Computed values

crystal	symmetry	case	theory	remark	specific surface energy [J/m2]
Zr2IrZn	P21/m	(100)-oriented surface, 10.1 Å thin film	WC	doubtful: it includes the strain energy of another functional's geometry	1.66
TiNb2Ga4	I4/mmm	(101)-oriented surface, 12.6 Å thin film	HSE06 hybrid DFT	doubtful: it includes the strain energy of another functional's geometry	1.73
MnPdNiGa	I-4m2	(100)-oriented surface, 3.8 Å thin film	r2SCAN+rVV10	-	1.79
Mg3HfTi2N6	C2/m	(010) surface, 13.8 Å film	HSE06 hybrid DFT	-	2.59
CaNi4Si6	I-42m	(001) surface, 12.6 Å film	r2SCAN+rVV10	-	1.40
Y8C4Bi	C2/m	(110)-oriented surface, 3.5 Å thin film	DFT (PBEsol)	-	1.14
Y5TiN6	C2/m	(010)-oriented surface, 10.1 Å thin film	DFT (PBEsol)	-	1.97
Ta3Mo2Fe	P4/mmm	(110)-oriented surface, 6.7 Å thin film	HSE06 hybrid DFT	doubtful: it includes the strain energy of another functional's geometry	2.93
Ba8Pt3Pd2	C2/m	(110) surface, 22.9 Å film	DFT (PBEsol)	-	0.46
Sr6N2OF3	C2/m	(010) surface, 11.1 Å film	HSE06 hybrid DFT	doubtful: it includes the strain energy of another functional's geometry	0.58
NaPoSe2	I41/amd	(101)-oriented surface, 16.0 Å thin film	r2SCAN+D3(BJ)+SOC	doubtful: it includes the strain energy of another functional's geometry	0.40
Mg3ScNi4	P4/mmm	(110)-oriented surface, 8.7 Å thin film	DFT (PBEsol)	-	1.35